Simulation summary

BaCaFe4O7 (space group Cc) / r2SCAN+U / volume 14 Å³ per atom